Relaxed structures from a DFT study of interstitial H in amorphous Sn-Zn oxide (Sn:Zn = 1:1)

They can include metastable forms and reference structures, such as a clean host or a free molecule. Learned potentials proposed many of the starting structures, and made any amorphous part.

A periodic cell (HO93Sn31Zn31, charge +1), relaxed in r2SCAN:
156
Lattice="12.4206 0 0 0 12.4206 0 0 0 12.4206" pbc="T T T"
O 3.265 2.116 0.106
Zn 6.516 11.185 0.137
O 1.145 4.195 0.311
Sn 2.676 5.553 0.281
Zn 5.246 8.241 0.255
Zn 12.053 9.826 0.292
O 8.435 10.566 0.334
Zn 8.271 8.53 0.395
O 11.145 11.587 0.369
O 4.594 6.302 0.517
O 3.267 9.082 0.621
Zn 2.816 11.239 0.632
H 0.779 7.434 0.721
O 11.218 2.295 1.076
Sn 12.314 0.558 1.264
O 11.288 5.331 1.276
Sn 5.431 4.666 1.387
O 8.17 5.345 1.475
O 8.349 1.07 1.612
O 6.69 8.254 1.649
Zn 9.346 2.655 1.749
O 1.86 6.761 1.718
O 9.726 7.616 1.678
O 1.255 11.518 1.737
Zn 6.451 1.243 1.931
Sn 12.38 3.777 1.886
O 3.322 4.35 1.92
O 3.767 0.229 2.125
O 1.159 2.036 2.131
O 6.453 11.424 2.075
Sn 3.207 2.182 2.2
O 5.265 2.758 2.16
O 11.863 9.361 2.16
Zn 8.601 11.659 2.278
Sn 2.828 8.409 2.477
Sn 9.847 5.69 2.56
Zn 7.046 6.698 2.866
O 11.517 12.38 3.067
O 9.962 3.741 3.207
O 5.847 5.247 3.188
Zn 6.925 9.457 3.183
Sn 0.291 10.752 3.35
Zn 2.555 5.527 3.425
Sn 10.509 8.512 3.357
O 8.941 9.861 3.353
O 3.854 10.002 3.369
Sn 4.971 11.707 3.443
O 0.666 4.517 3.553
O 3.745 7.12 3.621
O 11.254 6.696 3.804
O 1.526 9.108 3.881
O 5.667 1.075 4.119
Zn 5.717 3.535 4.136
O 8.536 5.959 4.15
O 2.816 2.251 4.325
O 8.775 12.302 4.342
O 7.468 2.903 4.503
O 6.75 7.909 4.505
O 6.341 10.725 4.559
Zn 10.524 0.626 4.654
O 11.315 9.882 4.68
O 1.392 11.646 4.782
Zn 1.162 1.155 4.876
Sn 8.919 4.113 5.027
Zn 4.885 7.58 5.022
Zn 7.404 1.041 5.153
Sn 12.399 5.549 5.219
Sn 2.803 10.178 5.222
O 11.801 1.822 5.282
O 2.067 5.529 5.339
Sn 9.188 10.487 5.34
Zn 4.279 1.397 5.48
O 9.47 8.296 5.54
O 4.082 11.769 5.496
O 4.454 3.968 5.589
O 10.734 4.587 5.716
Sn 2.403 3.666 6.124
Sn 7.776 7.173 6.07
Zn 12.336 9.116 6.122
O 4.42 9.204 6.146
O 10.386 11.776 6.327
O 12.223 7.156 6.486
Sn 5.795 10.813 6.504
O 9.199 2.691 6.563
O 5.72 6.697 6.637
O 7.744 10.136 6.635
O 1.806 1.744 6.719
O 0.487 4.038 6.741
O 8.209 5.269 6.67
O 1.682 9.487 6.705
O 6.637 0.261 6.865
Sn 11.259 2.83 6.93
Sn 5.087 4.895 7.296
Zn 10.382 7.726 7.29
O 4.33 1.604 7.407
O 6.441 3.473 7.615
O 11.227 9.588 7.763
O 3.228 4.229 7.889
Zn 1.111 7.339 7.93
O 3.025 7.041 8.014
O 8.289 7.83 7.988
Zn 4.504 8.228 7.952
Sn 11.467 11.625 7.994
Sn 2.683 0.717 8.168
O 11.01 1.183 8.249
Sn 8.406 3.799 8.171
O 3.608 11.371 8.342
Sn 6.085 1.527 8.402
O 5.829 9.765 8.386
O 10.436 3.986 8.514
Zn 7.919 9.723 8.536
Zn 2.065 10.074 8.506
O 1.022 11.902 8.518
O 7.965 1.993 9.044
Zn 9.253 0.622 9.138
O 10.668 6.962 9.072
O 4.997 5.646 9.218
O 0.886 5.732 9.17
Sn 2.919 5.601 9.412
O 0.892 8.692 9.45
O 8.731 11.104 9.551
Sn 11.521 5.151 9.743
Zn 8.684 6.905 9.656
Zn 11.388 8.883 9.695
O 5.688 0.045 9.76
O 7.917 4.935 9.792
O 3.471 9.186 9.844
O 2.67 1.505 9.996
O 5.331 2.58 10.019
Sn 4.815 10.656 9.994
O 11.378 11.237 9.967
Zn 5.868 4.392 10.333
O 12.225 3.334 10.501
Zn 0.66 11.952 10.615
O 2.979 4.292 10.966
O 9.587 0.763 11.106
O 2.659 6.806 11.111
Sn 4.561 1.192 11.228
Sn 2.014 8.672 11.167
Sn 1.635 2.744 11.302
O 10.351 5.611 11.298
Sn 9.799 11.111 11.328
Zn 10.788 2.35 11.436
O 10.521 9.099 11.447
O 8.074 7.083 11.494
O 5.847 9.72 11.491
O 3.853 11.746 11.514
O 1.287 10.447 11.686
O 0.591 1.058 11.806
Zn 7.989 1.524 11.945
Sn 8.39 5.08 11.894
O 9.05 3.186 12.144
O 6.451 4.28 12.149
O 6.234 0.814 12.341
O 0.365 7.838 12.323
Zn 10.899 7.136 12.405

A periodic cell (HO93Sn31Zn31, charge +1), relaxed in HSE06:
156
Lattice="12.4206 0 0 0 12.4206 0 0 0 12.4206" pbc="T T T"
Zn 10.967 7.045 0.039
O 3.271 2.124 0.101
Zn 6.53 11.184 0.129
O 1.143 4.204 0.31
Sn 2.664 5.564 0.274
Zn 5.257 8.251 0.251
Zn 12.04 9.825 0.272
O 8.448 10.578 0.329
O 11.169 11.609 0.34
Zn 8.312 8.522 0.395
O 4.573 6.296 0.509
O 3.269 9.079 0.63
Zn 2.814 11.23 0.619
H 0.812 7.456 0.714
O 11.228 2.296 1.098
Sn 12.324 0.559 1.263
O 11.288 5.315 1.302
Sn 5.393 4.663 1.373
O 8.215 5.363 1.478
O 8.324 1.092 1.632
O 6.709 8.248 1.639
O 1.867 6.775 1.708
O 9.763 7.607 1.682
O 1.261 11.532 1.732
Zn 9.345 2.668 1.754
Zn 6.417 1.24 1.926
Sn 12.398 3.77 1.878
O 3.308 4.352 1.903
O 3.783 0.237 2.131
O 1.17 2.042 2.115
O 11.874 9.376 2.148
O 6.449 11.416 2.075
Sn 3.208 2.176 2.197
O 5.242 2.77 2.157
Zn 8.564 11.673 2.3
Sn 2.84 8.411 2.475
Sn 9.86 5.686 2.59
Zn 7.067 6.684 2.858
O 11.539 12.372 3.059
O 9.937 3.746 3.227
O 5.849 5.247 3.151
Zn 6.935 9.433 3.192
Sn 10.535 8.519 3.335
Sn 0.307 10.752 3.336
Zn 2.541 5.534 3.415
O 8.953 9.833 3.373
O 3.856 10.007 3.367
Sn 4.976 11.7 3.442
O 0.639 4.53 3.54
O 3.734 7.128 3.627
O 11.244 6.707 3.818
O 1.543 9.12 3.857
O 5.667 1.06 4.108
Zn 5.713 3.56 4.134
O 8.543 5.954 4.161
O 2.818 2.257 4.313
O 8.778 12.274 4.355
O 7.45 2.92 4.548
O 6.76 7.886 4.52
O 6.33 10.708 4.552
Zn 10.545 0.582 4.658
O 11.334 9.861 4.66
O 1.406 11.639 4.759
Zn 1.17 1.15 4.885
Sn 8.914 4.118 5.036
Zn 4.891 7.574 5.028
Zn 7.401 1.036 5.146
Sn 12.395 5.534 5.224
Sn 2.811 10.181 5.208
O 11.801 1.797 5.301
O 2.049 5.502 5.327
Sn 9.191 10.459 5.344
Zn 4.274 1.388 5.482
O 4.09 11.758 5.493
O 4.446 3.962 5.606
O 9.46 8.297 5.576
O 10.737 4.576 5.705
Sn 2.404 3.665 6.128
Sn 7.773 7.167 6.089
Zn 12.346 9.103 6.116
O 4.42 9.21 6.138
O 10.41 11.723 6.314
O 12.231 7.141 6.481
Sn 5.798 10.817 6.489
O 9.201 2.707 6.562
O 5.723 6.667 6.634
O 7.741 10.164 6.633
O 1.843 1.746 6.71
O 0.481 4.014 6.725
O 8.229 5.274 6.679
O 1.693 9.505 6.685
O 6.605 0.265 6.859
Sn 11.248 2.825 6.918
Sn 5.076 4.89 7.307
Zn 10.386 7.729 7.296
O 4.328 1.603 7.419
O 6.435 3.49 7.639
O 11.255 9.589 7.77
O 3.214 4.246 7.882
Zn 1.099 7.318 7.947
O 3.016 7.039 8.034
O 8.257 7.834 7.997
Zn 4.471 8.256 7.953
Sn 11.468 11.626 7.99
Sn 2.679 0.735 8.182
O 10.987 1.171 8.211
Sn 8.405 3.793 8.167
Sn 6.076 1.53 8.403
O 5.803 9.804 8.371
O 3.572 11.393 8.37
O 10.437 3.976 8.507
Zn 7.892 9.737 8.535
Zn 2.038 10.093 8.494
O 1.006 11.927 8.505
O 7.956 1.988 9.01
Zn 9.246 0.621 9.148
O 10.667 6.943 9.068
O 4.981 5.623 9.223
O 0.881 5.714 9.183
Sn 2.915 5.598 9.416
O 0.893 8.693 9.45
Zn 8.681 6.885 9.646
O 8.734 11.103 9.56
Sn 11.516 5.133 9.732
Zn 11.384 8.875 9.699
O 5.671 0.055 9.755
O 7.936 4.913 9.799
O 3.467 9.199 9.841
O 2.664 1.535 9.993
O 5.338 2.575 10.03
Sn 4.794 10.677 9.987
O 11.364 11.274 9.954
Zn 5.895 4.386 10.332
O 12.226 3.335 10.514
Zn 0.639 11.958 10.628
O 2.954 4.305 10.971
O 9.578 0.768 11.113
O 2.646 6.81 11.108
Sn 4.558 1.198 11.228
Sn 2.015 8.674 11.15
Sn 1.635 2.751 11.308
O 10.371 5.585 11.297
Sn 9.803 11.121 11.323
O 10.523 9.134 11.437
Zn 10.781 2.358 11.455
O 8.096 7.07 11.493
O 5.824 9.742 11.476
O 3.84 11.766 11.498
O 1.292 10.436 11.674
O 0.607 1.071 11.819
Sn 8.403 5.087 11.908
Zn 7.994 1.522 11.977
O 9.047 3.197 12.16
O 6.458 4.319 12.167
O 6.223 0.815 12.337
O 0.378 7.838 12.322

A periodic cell (HO93Sn31Zn31, charge -1), relaxed in r2SCAN:
156
Lattice="12.4206 0 0 0 12.4206 0 0 0 12.4206" pbc="T T T"
O 3.178 2.017 0.101
H 5.484 9.149 0.078
Zn 6.507 10.601 0.09
Zn 11.492 6.911 0.22
Zn 5.978 7.597 0.203
Sn 2.617 5.514 0.345
Zn 12.399 10.026 0.312
O 11.101 11.483 0.339
O 1.149 4.058 0.454
O 4.612 6.155 0.532
Zn 8.637 8.509 0.462
O 8.509 10.559 0.501
Zn 2.869 11.262 0.59
O 2.904 9.184 0.658
O 11.135 2.272 1.092
Sn 12.181 0.52 1.245
O 11.483 5.299 1.311
Sn 5.395 4.513 1.405
O 8.495 4.841 1.42
O 8.341 1.186 1.558
O 9.952 7.506 1.602
O 1.145 11.461 1.595
Zn 6.406 1.208 1.677
Zn 9.227 2.842 1.709
O 1.862 6.679 1.795
O 6.379 11.555 1.838
O 7.062 7.994 1.867
Sn 12.33 3.636 2.042
O 3.308 4.281 1.966
O 11.933 9.345 2.11
O 3.635 0.174 2.155
O 1.085 1.901 2.218
Sn 3.142 2.134 2.202
O 5.202 2.643 2.184
Zn 8.511 11.736 2.206
Sn 2.847 8.355 2.433
Sn 9.97 5.626 2.531
O 11.49 12.322 3.077
O 10.218 3.7 3.239
O 5.923 5.083 3.179
Zn 7.079 6.558 3.161
Sn 10.627 8.463 3.293
Zn 7.02 9.232 3.323
O 3.878 9.982 3.291
Sn 0.322 10.733 3.327
Sn 5.003 11.678 3.309
Zn 2.558 5.518 3.452
O 8.99 9.643 3.455
O 0.702 4.432 3.645
O 3.822 7.09 3.596
O 11.34 6.676 3.817
O 1.558 9.086 3.848
O 8.678 5.895 4.03
O 5.655 1.027 4.124
Zn 5.72 3.422 4.216
O 2.794 2.241 4.331
O 8.757 12.181 4.258
O 6.369 10.675 4.402
O 7.552 2.902 4.459
Zn 10.485 0.552 4.665
O 6.793 7.797 4.737
O 11.349 9.817 4.662
O 1.451 11.664 4.692
Zn 1.082 1.158 4.861
Zn 7.433 1.012 5.056
Sn 8.948 4.172 5.056
Zn 4.872 7.523 5.086
Sn 2.833 10.145 5.148
O 11.714 1.808 5.298
Sn 0.004 5.537 5.265
Zn 4.207 1.296 5.412
O 2.086 5.54 5.373
Sn 9.219 10.361 5.377
O 4.112 11.717 5.458
O 4.433 4.055 5.606
O 10.738 4.624 5.787
O 9.468 8.234 5.825
Sn 2.409 3.653 6.134
Zn 12.359 9.149 6.143
O 4.404 9.178 6.052
O 10.354 11.712 6.306
Sn 5.821 10.82 6.364
O 12.282 7.16 6.491
Sn 7.679 7.426 6.518
O 9.155 2.783 6.618
O 1.72 9.503 6.648
O 7.681 10.001 6.601
O 1.719 1.754 6.695
O 8.216 5.428 6.692
O 6.631 0.303 6.785
O 0.481 4.025 6.758
O 5.638 6.799 6.833
Sn 11.229 2.832 6.97
O 4.213 1.594 7.313
Sn 4.984 4.981 7.374
Zn 10.502 7.732 7.384
O 6.405 3.586 7.511
O 11.333 9.554 7.789
O 3.164 4.221 7.934
Zn 1.161 7.356 7.911
O 3.043 6.992 8.023
Zn 4.386 8.34 8.014
Sn 2.563 0.733 8.16
Sn 8.357 3.952 8.185
O 5.671 9.919 8.187
Sn 11.12 11.527 8.167
O 10.922 1.198 8.275
Sn 5.994 1.663 8.27
O 8.077 8.011 8.4
Zn 1.788 10.235 8.434
O 3.36 11.362 8.501
O 0.797 12.011 8.45
O 10.402 4.034 8.553
Zn 7.693 9.934 8.822
O 7.826 2.138 9.047
Zn 9.154 0.853 9.114
O 10.71 7.027 9.131
O 9.136 11.299 9.084
O 0.85 5.762 9.179
O 4.919 5.637 9.327
O 1.063 8.735 9.369
Sn 2.864 5.607 9.488
O 5.47 0.224 9.551
O 7.828 4.98 9.824
Sn 11.477 5.206 9.775
O 5.127 2.714 9.861
Sn 4.866 10.75 9.91
O 2.551 1.447 10.028
Zn 11.554 8.815 9.968
O 3.802 9.058 10.026
Zn 8.877 7.43 10.073
O 11.471 10.99 10.13
Zn 5.887 4.386 10.379
O 12.233 3.411 10.503
Zn 0.664 12.054 10.508
O 6.735 10.361 10.591
O 2.907 4.279 11.031
O 9.558 0.675 11.075
Sn 4.543 1.255 11.133
Sn 2.113 8.744 11.149
O 9.756 9.02 11.052
O 2.521 6.784 11.194
Sn 1.578 2.741 11.347
Sn 9.728 11.067 11.273
Zn 10.861 2.276 11.389
O 10.34 5.789 11.354
O 1.547 10.662 11.477
O 4.197 11.709 11.636
O 7.778 7.01 11.745
O 0.387 1.111 11.764
Zn 8.008 1.606 11.83
O 9.159 3.163 11.798
Sn 8.436 5.029 11.827
O 0.107 8.273 11.831
O 6.216 1.241 12.172
O 6.497 4.257 12.195

A periodic cell (HO93Sn31Zn31, charge -1), relaxed in HSE06:
156
Lattice="12.4206 0 0 0 12.4206 0 0 0 12.4206" pbc="T T T"
O 3.185 2.033 0.093
H 5.496 9.14 0.067
Zn 6.521 10.599 0.077
Zn 11.487 6.9 0.215
Zn 5.993 7.58 0.201
Sn 2.622 5.523 0.334
Zn 12.41 10.028 0.311
O 11.12 11.5 0.331
O 1.15 4.08 0.436
O 4.606 6.141 0.52
Zn 8.65 8.505 0.469
O 8.519 10.573 0.491
Zn 2.871 11.257 0.583
O 2.901 9.175 0.659
O 11.152 2.273 1.117
Sn 12.198 0.524 1.249
O 11.488 5.299 1.336
Sn 5.379 4.51 1.394
O 8.523 4.873 1.413
O 8.318 1.212 1.567
O 9.97 7.505 1.615
O 1.152 11.472 1.602
Zn 6.377 1.209 1.669
Zn 9.233 2.86 1.705
O 1.883 6.683 1.784
O 6.372 11.559 1.834
O 3.301 4.279 1.947
O 7.074 7.988 1.865
Sn 12.357 3.643 2.018
O 3.652 0.185 2.149
O 11.939 9.361 2.111
O 1.105 1.919 2.185
Sn 3.148 2.133 2.198
O 5.187 2.658 2.185
Zn 8.482 11.764 2.202
Sn 2.848 8.36 2.431
Sn 9.982 5.626 2.55
O 5.918 5.091 3.15
O 11.518 12.325 3.076
Zn 7.095 6.548 3.16
O 10.182 3.706 3.26
Sn 10.649 8.467 3.284
Zn 7.037 9.209 3.343
O 3.869 9.994 3.282
Sn 0.332 10.736 3.323
Sn 5.003 11.672 3.304
Zn 2.551 5.525 3.439
O 9.003 9.602 3.492
O 0.674 4.436 3.633
O 3.81 7.107 3.597
O 11.329 6.685 3.835
O 1.569 9.097 3.832
O 8.685 5.886 4.038
O 5.648 1.011 4.109
Zn 5.721 3.455 4.216
O 2.791 2.245 4.323
O 8.758 12.16 4.262
O 6.351 10.66 4.395
O 7.536 2.914 4.498
Zn 10.499 0.513 4.673
O 11.364 9.804 4.651
O 1.458 11.655 4.683
O 6.801 7.779 4.759
Zn 1.087 1.149 4.883
Zn 7.421 1.004 5.045
Sn 8.956 4.165 5.05
Zn 4.875 7.522 5.09
Sn 2.839 10.146 5.136
O 11.712 1.784 5.32
Sn 0 5.52 5.267
Zn 4.204 1.287 5.411
O 2.07 5.511 5.356
Sn 9.211 10.34 5.389
O 4.113 11.708 5.452
O 4.425 4.043 5.625
O 10.741 4.615 5.783
O 9.444 8.242 5.88
O 4.401 9.179 6.039
Sn 2.409 3.649 6.137
Zn 12.371 9.141 6.136
O 10.363 11.668 6.307
Sn 5.816 10.827 6.351
O 12.293 7.145 6.488
Sn 7.675 7.39 6.532
O 9.164 2.794 6.615
O 1.73 9.519 6.632
O 7.673 10.048 6.605
O 1.747 1.755 6.696
O 0.476 4 6.74
O 8.229 5.416 6.7
O 6.597 0.312 6.775
O 5.637 6.765 6.828
Sn 11.221 2.825 6.963
O 4.209 1.592 7.321
Sn 4.976 4.969 7.385
Zn 10.527 7.732 7.392
O 6.399 3.593 7.532
O 11.363 9.557 7.796
O 3.15 4.239 7.925
Zn 1.156 7.347 7.929
O 3.04 6.995 8.042
Zn 4.373 8.355 8.012
Sn 2.562 0.745 8.174
O 10.909 1.185 8.249
Sn 8.358 3.938 8.178
O 5.639 9.949 8.169
Sn 11.117 11.522 8.17
Sn 5.984 1.665 8.268
O 8.022 8.01 8.399
Zn 1.761 10.248 8.42
O 10.406 4.026 8.547
O 3.335 11.38 8.519
O 0.787 12.031 8.457
Zn 7.67 9.95 8.806
O 7.824 2.125 9.009
Zn 9.154 0.845 9.119
O 10.7 7.014 9.14
O 9.15 11.29 9.092
O 0.845 5.752 9.191
O 4.907 5.615 9.327
O 1.068 8.739 9.374
O 5.451 0.237 9.546
Sn 2.861 5.609 9.489
O 7.849 4.944 9.832
Sn 11.474 5.191 9.767
O 5.131 2.71 9.863
Sn 4.849 10.768 9.901
O 2.546 1.473 10.024
Zn 11.561 8.813 9.979
O 3.793 9.08 10.031
Zn 8.867 7.449 10.059
O 11.47 10.997 10.128
Zn 5.907 4.377 10.377
O 12.235 3.409 10.51
Zn 0.661 12.058 10.518
O 6.707 10.378 10.572
O 2.89 4.292 11.026
O 9.553 0.667 11.079
Sn 4.54 1.264 11.129
Sn 2.114 8.745 11.145
O 9.761 9.034 11.055
O 2.523 6.79 11.189
Sn 1.58 2.748 11.348
Sn 9.745 11.07 11.275
Zn 10.862 2.282 11.41
O 10.365 5.752 11.354
O 1.544 10.653 11.479
O 4.179 11.729 11.616
O 7.803 7.001 11.735
O 0.398 1.123 11.777
O 9.158 3.161 11.831
Sn 8.452 5.029 11.83
O 0.114 8.269 11.833
Zn 8.014 1.592 11.864
O 6.203 1.26 12.166
O 6.505 4.284 12.209

A periodic cell (HO93Sn31Zn31, charge +1), relaxed in r2SCAN:
156
Lattice="12.4206 0 0 0 12.4206 0 0 0 12.4206" pbc="T T T"
O 3.272 2.075 0.095
Zn 6.507 11.103 0.118
Sn 2.691 5.562 0.297
Zn 11.561 6.742 0.29
O 11.175 11.519 0.302
O 1.166 4.158 0.357
O 4.675 6.244 0.408
Zn 12.4 10.001 0.434
O 8.486 10.598 0.351
Zn 8.496 8.519 0.452
O 2.969 9.143 0.624
Zn 2.848 11.207 0.625
O 11.223 2.273 1.127
Sn 12.287 0.53 1.243
Sn 5.453 4.612 1.359
O 11.317 5.195 1.355
O 8.202 5.313 1.47
O 8.378 1.072 1.599
O 6.851 8.199 1.636
O 1.85 6.681 1.747
O 9.852 7.556 1.664
O 1.178 11.425 1.663
Zn 9.347 2.667 1.759
Zn 6.477 1.204 1.9
O 3.361 4.326 1.904
Sn 0.034 3.671 1.952
O 6.45 11.415 2.04
O 3.725 0.178 2.118
O 1.19 1.939 2.146
O 5.287 2.714 2.147
Sn 3.243 2.147 2.191
O 11.852 9.37 2.191
Zn 8.605 11.642 2.247
Sn 2.778 8.382 2.437
Sn 9.841 5.66 2.592
Zn 7.049 6.676 2.894
O 11.499 12.365 3.05
O 9.939 3.719 3.247
O 5.85 5.221 3.156
Zn 6.936 9.417 3.165
O 3.837 9.982 3.347
Zn 2.57 5.528 3.417
Sn 10.52 8.484 3.369
O 8.949 9.824 3.35
Sn 0.277 10.749 3.385
Sn 4.969 11.671 3.412
O 0.691 4.435 3.61
O 3.751 7.129 3.596
O 11.278 6.663 3.803
O 1.513 9.099 3.89
O 5.659 1.037 4.095
O 8.532 5.949 4.146
Zn 5.696 3.543 4.151
O 2.847 2.249 4.303
O 8.767 12.288 4.305
O 7.436 2.907 4.546
O 6.735 7.892 4.523
O 6.34 10.694 4.527
Zn 10.504 0.645 4.631
O 11.292 9.878 4.703
O 1.412 11.664 4.757
Zn 1.166 1.177 4.862
Zn 4.862 7.577 5.023
Zn 7.392 1.025 5.125
Sn 8.893 4.122 5.055
Sn 12.403 5.534 5.228
Sn 2.81 10.16 5.197
O 11.793 1.821 5.28
O 2.069 5.544 5.337
Sn 9.194 10.482 5.324
Zn 4.274 1.367 5.46
O 4.088 11.749 5.498
O 4.446 4.008 5.607
O 9.457 8.265 5.552
O 10.723 4.592 5.729
Sn 2.413 3.682 6.13
Sn 7.73 7.22 6.134
Zn 12.348 9.111 6.121
O 4.416 9.196 6.143
O 10.346 11.814 6.311
O 12.222 7.152 6.474
Sn 5.8 10.808 6.476
O 9.184 2.71 6.59
O 7.742 10.116 6.608
O 1.822 1.761 6.695
O 0.488 4.04 6.738
O 8.21 5.309 6.69
O 5.698 6.715 6.668
O 1.693 9.488 6.688
O 6.645 0.261 6.849
Sn 11.249 2.846 6.93
Sn 5.058 4.922 7.337
Zn 10.372 7.687 7.254
O 4.332 1.598 7.387
O 6.428 3.509 7.642
O 11.182 9.604 7.695
O 3.211 4.217 7.92
Zn 1.147 7.341 7.88
O 3.044 6.997 7.986
O 8.241 7.875 8.042
Zn 4.464 8.26 7.973
Sn 11.432 11.636 7.967
Sn 2.679 0.729 8.155
Sn 8.396 3.838 8.189
O 11.007 1.202 8.251
Sn 6.083 1.531 8.39
O 5.824 9.794 8.357
O 3.566 11.375 8.394
O 0.983 11.942 8.441
O 10.429 3.996 8.533
Zn 7.91 9.781 8.536
Zn 2.05 10.108 8.494
O 10.62 6.967 9.046
Zn 9.253 0.694 9.109
O 7.94 2.038 9.074
O 0.857 5.753 9.14
O 4.975 5.647 9.273
Sn 2.883 5.61 9.434
O 0.914 8.722 9.352
O 8.713 11.201 9.509
Zn 11.418 8.87 9.569
O 5.678 0.035 9.726
Sn 11.49 5.196 9.749
Zn 8.649 6.978 9.721
O 7.945 4.978 9.816
O 3.495 9.13 9.846
O 11.38 11.19 9.941
O 2.634 1.445 10.017
O 5.29 2.576 10.001
Sn 4.824 10.62 9.998
Zn 5.853 4.376 10.361
O 12.243 3.399 10.515
Zn 0.645 12.04 10.526
O 2.975 4.294 10.98
O 9.626 0.812 11.089
O 2.517 6.796 11.134
O 10.059 9.065 11.099
Sn 4.599 1.163 11.225
Sn 1.943 8.7 11.156
Sn 1.646 2.748 11.306
Sn 9.777 11.186 11.284
Zn 10.844 2.376 11.443
O 10.378 5.72 11.359
O 5.955 9.632 11.405
O 7.817 7.084 11.546
O 1.419 10.604 11.521
O 4.024 11.694 11.597
H 10.804 8.744 11.655
O 0.509 1.107 11.783
Zn 8.015 1.572 11.933
Sn 8.427 5.091 11.899
O 0.057 8.205 11.989
O 9.116 3.207 12.141
O 6.51 4.2 12.147
O 6.288 0.811 12.311
Zn 5.881 7.849 12.304

A periodic cell (HO93Sn31Zn31, charge +1), relaxed in HSE06:
156
Lattice="12.4206 0 0 0 12.4206 0 0 0 12.4206" pbc="T T T"
O 3.279 2.081 0.089
Zn 6.524 11.102 0.113
Sn 2.682 5.572 0.29
Zn 11.534 6.749 0.276
O 8.502 10.601 0.349
O 11.198 11.538 0.28
O 1.169 4.165 0.35
O 4.656 6.237 0.402
Zn 12.418 10.015 0.426
Zn 8.509 8.512 0.463
O 2.942 9.142 0.632
Zn 2.849 11.204 0.616
O 11.234 2.273 1.141
Sn 12.297 0.536 1.242
Sn 5.416 4.61 1.348
O 11.331 5.197 1.361
O 8.253 5.328 1.464
O 8.356 1.093 1.619
O 6.865 8.187 1.642
O 1.867 6.687 1.745
O 9.884 7.555 1.657
O 1.182 11.442 1.66
Zn 9.351 2.679 1.761
Zn 6.446 1.202 1.895
Sn 0.047 3.675 1.933
O 3.348 4.326 1.885
O 6.45 11.412 2.04
O 3.745 0.186 2.12
O 1.2 1.953 2.123
O 5.266 2.724 2.144
Sn 3.243 2.142 2.186
O 11.87 9.39 2.182
Zn 8.566 11.656 2.274
Sn 2.78 8.385 2.438
Sn 9.868 5.656 2.599
Zn 7.08 6.653 2.898
O 11.521 12.362 3.044
O 5.853 5.217 3.123
Zn 6.948 9.379 3.192
O 9.931 3.724 3.257
Sn 10.552 8.489 3.338
O 3.833 9.993 3.342
Zn 2.564 5.536 3.405
O 8.961 9.78 3.382
Sn 0.29 10.754 3.377
Sn 4.976 11.664 3.409
O 0.663 4.441 3.594
O 3.74 7.145 3.603
O 11.275 6.678 3.812
O 1.524 9.114 3.874
O 5.663 1.021 4.087
O 8.559 5.943 4.132
Zn 5.699 3.566 4.152
O 2.852 2.25 4.287
O 8.77 12.248 4.319
O 6.322 10.671 4.52
Zn 10.52 0.601 4.638
O 7.429 2.923 4.579
O 6.747 7.858 4.555
O 11.305 9.851 4.686
O 1.422 11.659 4.74
Zn 1.172 1.175 4.871
Sn 8.894 4.137 5.05
Zn 4.866 7.571 5.031
Zn 7.395 1.02 5.118
Sn 12.404 5.515 5.224
Sn 2.818 10.166 5.185
O 11.79 1.795 5.303
O 2.057 5.514 5.321
Sn 9.204 10.441 5.339
Zn 4.27 1.358 5.46
O 4.095 11.74 5.495
O 4.441 3.998 5.625
O 9.438 8.258 5.618
O 10.727 4.59 5.72
Sn 2.416 3.682 6.134
Zn 12.366 9.099 6.112
O 4.414 9.203 6.135
Sn 7.714 7.228 6.187
O 10.367 11.763 6.302
O 12.245 7.136 6.462
Sn 5.8 10.812 6.463
O 9.186 2.735 6.581
O 7.736 10.136 6.609
O 1.863 1.762 6.683
O 0.483 4.014 6.718
O 8.223 5.319 6.69
O 5.689 6.691 6.678
O 1.705 9.513 6.672
O 6.618 0.263 6.843
Sn 11.236 2.843 6.917
Zn 10.403 7.66 7.244
Sn 5.045 4.916 7.35
O 4.333 1.593 7.399
O 6.421 3.525 7.665
O 11.215 9.609 7.694
O 3.197 4.233 7.914
Zn 1.14 7.323 7.897
O 3.036 6.993 8.008
Zn 4.431 8.285 7.975
Sn 11.437 11.639 7.96
O 8.173 7.883 8.078
Sn 2.677 0.746 8.17
O 10.982 1.192 8.213
Sn 8.394 3.835 8.178
O 5.792 9.834 8.345
Sn 6.077 1.529 8.391
O 3.532 11.397 8.426
O 0.97 11.97 8.434
O 10.428 3.99 8.522
Zn 7.874 9.8 8.545
Zn 2.023 10.127 8.487
O 7.937 2.031 9.03
O 10.615 6.949 9.034
Zn 9.247 0.688 9.124
O 0.849 5.737 9.156
O 4.957 5.622 9.278
Sn 2.878 5.607 9.44
O 0.914 8.721 9.351
O 8.709 11.196 9.534
Zn 11.414 8.864 9.555
O 5.662 0.042 9.723
Sn 11.484 5.177 9.741
Zn 8.642 6.956 9.714
O 7.959 4.955 9.822
O 3.487 9.142 9.849
O 11.363 11.223 9.925
O 2.629 1.479 10.01
O 5.304 2.566 10.012
Sn 4.801 10.636 9.998
Zn 5.876 4.366 10.359
O 12.241 3.401 10.525
Zn 0.627 12.046 10.533
O 2.954 4.305 10.983
O 9.619 0.81 11.101
O 2.51 6.801 11.131
Sn 1.937 8.699 11.147
O 10.099 9.084 11.105
Sn 4.599 1.166 11.225
Sn 1.646 2.754 11.311
O 10.383 5.701 11.344
Sn 9.784 11.189 11.286
O 5.929 9.647 11.4
Zn 10.839 2.379 11.458
O 7.831 7.076 11.549
O 1.422 10.598 11.503
H 10.854 8.765 11.644
O 4.007 11.713 11.579
O 0.522 1.119 11.793
Sn 8.434 5.092 11.907
Zn 8.022 1.562 11.966
O 0.063 8.21 11.987
O 9.111 3.213 12.149
O 6.513 4.236 12.165
O 6.279 0.808 12.307
Zn 5.893 7.851 12.305
